Calculated properties

| formula | space group | theory | result |
|---|---|---|---|
| PdGe2Te2I2Br2 | P-3m1, No. 164 | rev-vdW-DF2 | crystal density 5.58 g/cm3; energy relative to competing phases 44 meV per atom |
| Pb7TcS24 | Cm, No. 8 | r2SCAN+rVV10 | crystal density 4.75 g/cm3; energy relative to competing phases 139 meV per atom; cohesive energy of the solid 3.40 eV/atom |
| Sc5AgPb3 | P6_3/mcm, No. 193 | DFT-r2SCAN | crystal density 7.63 g/cm3; energy relative to competing phases 11 meV per atom; cohesive energy of the solid 4.02 eV/atom; density of states at the Fermi level 0.54 per eV per atom |
| KBiS2 | C2/c, No. 15 | DFT-PBEsol | crystal density 4.51 g/cm3; energy relative to competing phases 65 meV per atom |
| In2Al4As6H | P1, No. 1 | r2SCAN+rVV10 | crystal density 4.51 g/cm3; cohesive energy of the solid 3.49 eV/atom; density of states at the Fermi level 0.272 per eV per atom |
| Fe10Pt17Al3 | P-1, No. 2 | DFT-r2SCAN | crystal density 15.35 g/cm3; energy relative to competing phases 58 meV per atom; cohesive energy of the solid 5.58 eV/atom; density of states at the Fermi level 0.50 per eV per atom |
| BeSiP2 | I-42d | r2SCAN+rVV10 | crystal density 2.48 g/cm3; energy relative to competing phases -153 meV per atom; cohesive energy of the solid 4.40 eV/atom |
| PbHf15O32 | P1, No. 1 | DFT-r2SCAN | crystal density 10.10 g/cm3; energy relative to competing phases 9 meV per atom; cohesive energy of the solid 7.56 eV/atom |
| sillenite Bi12AlO20 | - | DFT-r2SCAN | crystal density 9.19 g/cm3; energy relative to competing phases 31 meV per atom; cohesive energy of the solid 4.06 eV/atom; density of states at the Fermi level 0.38 per eV per atom |
| SrFe7Sc15InS32 | Cm, No. 8 | DFT-HSE06 | crystal density 3.17 g/cm3; energy relative to competing phases 25 meV per atom |
| Rb3Al11O18 | C2/m, No. 12 | r2SCAN+rVV10 | crystal density 3.68 g/cm3; energy relative to competing phases 48 meV per atom; cohesive energy of the solid 6.09 eV/atom |
| CaGe38TcTe8Se32 | P1, No. 1 | DFT-r2SCAN | crystal density 5.23 g/cm3; energy relative to competing phases 105 meV per atom; cohesive energy of the solid 3.35 eV/atom; density of states at the Fermi level 0.00 per eV per atom |
| BiSbO3 | Pnma, No. 62 | r2SCAN+D4 | crystal density 7.26 g/cm3 |
| Na4UO5 | I4/m | DFT-r2SCAN | crystal density 5.24 g/cm3; energy relative to competing phases -64 meV per atom; cohesive energy of the solid 4.93 eV/atom |
| Lu2Ti2O5Se2 | I4/mmm, No. 139 | DFT-r2SCAN | crystal density 6.68 g/cm3; energy relative to competing phases 14 meV per atom; cohesive energy of the solid 6.44 eV/atom |
| Ba5Ge3O | P4/ncc, No. 130 | r2SCAN+rVV10 | crystal density 5.14 g/cm3; energy relative to competing phases 56 meV per atom; cohesive energy of the solid 4.05 eV/atom; density of states at the Fermi level 0.36 per eV per atom |